## intermetallic CoAgAl2 in No. 123, (110) surface plane, 8.1 Å thick film
DFT-PBEsol results
remark: doubtful
degree of spin polarisation around E_F: -5.38 %

## MnSb2Se4 in No. 2, neutral V_Mn (site 2 of 2), supercell of 28 atoms
optB86b-vdW results
remark: not the ground state; doubtful
degree of spin polarisation around E_F: 81.51 %

## L10 FePt in P4/mmm, (110) surface, 9.5 Å film
DFT-PBE results
remark: doubtful
degree of spin polarisation around E_F: -50.53 %

## intermetallic NiFe in No. 5, (100) surface plane, 6.0 Å thick film
DFT-r2SCAN results
remark: doubtful
degree of spin polarisation around E_F: -70.34 %

## NiO (nickelous oxide) in No. 225, (001) surface plane, 8.4 Å thick film
revPBE results
remark: not the ground state; doubtful
degree of spin polarisation around E_F: -1.26 %

## intermetallic RhCu in No. 187
DFT (LDA) results
remark: doubtful
degree of spin polarisation around E_F: -7.53 %
largest local spin magnetic moment μ_spin: 0.171 μ_B

## intermetallic Fe6Co2PtNi3 in No. 38, Ru_Fe (site 2 of 3), 16.7% Ru doping
DFT-PBEsol results
degree of spin polarisation around E_F: -6.57 %
net magnetic moment of the simulation cell (spin only): 16.37 μ_B
largest local spin magnetic moment μ_spin: 2.535 μ_B

## intermetallic Fe2Co3Ni3 in No. 47
DFT-r2SCAN results
degree of spin polarisation around E_F: -61.46 %
largest local spin magnetic moment μ_spin: 3.006 μ_B

## half-Heusler NiMnSb in No. 216, (110) surface plane, 10.4 Å thick film
DFT-PBE results
remark: doubtful: the average over energy may be far from the value at the Fermi level itself, and can even change the other way
degree of spin polarisation around E_F: 70.97 %

## lithium lanthanum vanadium oxide (LiLaVO4) in No. 129, (100) surface plane, 7.6 Å thick film
DFT-PBE results
remark: doubtful: differences from other cells or methods may come from unequal k-meshes, smearings or other settings
degree of spin polarisation around E_F: 97.42 %

## CoAs (cobalt monoarsenide) in No. 62
DFT-PBEsol results
remark: doubtful: the average over energy may be far from the value at the Fermi level itself, and can even change the other way
degree of spin polarisation around E_F: 6.65 %

## Fe2CoNi in P4/mmm, Li substituting for Ni, 25% Li
DFT (LDA) results
degree of spin polarisation around E_F: -57.55 %
net magnetic moment of the simulation cell (spin only): 28.8 μ_B
largest local spin magnetic moment μ_spin: 2.481 μ_B

## intermetallic CoCu in No. 187, (11-20) surface plane, 7.4 Å thick film
PW91 results
remark: doubtful
degree of spin polarisation around E_F: -72.56 %

## L12 Ni3Pt in No. 221
DFT-PBE results
degree of spin polarisation around E_F: -55.53 %
largest local spin magnetic moment μ_spin: 0.719 μ_B
mixing energy relative to Pt and Ni in the Fm-3m structure: -71.89 meV/atom

## bcc elemental iron in No. 229, (001) surface plane, 7.1 Å thick film
DFT-PBE results
degree of spin polarisation around E_F: -44.98 %
largest local spin magnetic moment μ_spin: 2.913 μ_B

## cubic dipotassium hexabromoosmate
DFT-r2SCAN results
degree of spin polarisation around E_F: -99.22 %
largest local spin magnetic moment μ_spin: 1.520 μ_B

## CeRuPO in P4/nmm, (100) surface, 4.0 Å film
DFT-PBE results
degree of spin polarisation around E_F: 57.55 %
largest local spin magnetic moment μ_spin: 0.551 μ_B

## FeAlO2Cl2 in No. 25, sheet, 1-layer-thick film
rev-vdW-DF2 results
remark: not the ground state
degree of spin polarisation around E_F: -26.86 %
largest local spin magnetic moment μ_spin: 3.670 μ_B

## Fe3Co3NiPd2 in P31m, (10-10) surface, 3.8 Å film
DFT-PBEsol results
degree of spin polarisation around E_F: -72.53 %

## Al (aluminium), (311) film, roughly 11 Å in thickness, outermost Al sites occupied by Ti
DFT-PBEsol results
degree of spin polarisation around E_F: 32.76 %
largest local spin magnetic moment μ_spin: 0.591 μ_B

## intermetallic PtPd2Ni in No. 160
DFT-PBEsol results
degree of spin polarisation around E_F: -26.83 %
largest local spin magnetic moment μ_spin: 0.799 μ_B

## hafnium chromium nitride (HfCr3N4) in No. 221
DFT-PBEsol results
remark: not the ground state
degree of spin polarisation around E_F: 46.32 %
largest local spin magnetic moment μ_spin: 2.369 μ_B

## CsCl-type CoTi, (110) surface plane, 16.9 Å thick film
DFT-PBE results
degree of spin polarisation around E_F: 34.92 %

## PdNi3 in P4/mmm
PBE+rVV10L results
remark: doubtful: the average over energy may be far from the value at the Fermi level itself, and can even change the other way
degree of spin polarisation around E_F: -64.19 %

## intermetallic FeCo5 in No. 187, (11-20) surface plane, 6.1 Å thick film
DFT-r2SCAN results
remark: doubtful
degree of spin polarisation around E_F: -65.60 %

## praseodymium tin germanide (Pr2SnGe2) in No. 127
DFT-r2SCAN results
degree of spin polarisation around E_F: 67.92 %
largest local spin magnetic moment μ_spin: 2.138 μ_B

## intermetallic MnCoNi2 in No. 47
DFT-PBEsol results
remark: not the ground state
degree of spin polarisation around E_F: 11.86 %
largest local spin magnetic moment μ_spin: 2.061 μ_B

## magnesium manganese germanide (MgMnGe) in No. 129, (001) surface plane, 19.3 Å thick film
DFT-PBEsol results
remark: doubtful
degree of spin polarisation around E_F: -22.55 %

## L21 MnCo2Ge, Ni_Co, 25% Ni doping
DFT-PBE results
remark: doubtful: the average over energy may be far from the value at the Fermi level itself, and can even change the other way
degree of spin polarisation around E_F: 6.50 %

## intermetallic Fe3Co2Ni in No. 123, (110) surface plane, 4.1 Å thick film
DFT-PBE results
remark: doubtful
degree of spin polarisation around E_F: -52.70 %

## intermetallic FePtNi2 in No. 47, (110) surface plane, 6.2 Å thick film
DFT (LDA) results
degree of spin polarisation around E_F: -52.04 %
largest local spin magnetic moment μ_spin: 2.843 μ_B

## NiGaS2BrCl, sheet
DFT-PBEsol results
remark: doubtful
degree of spin polarisation around E_F: 4.23 %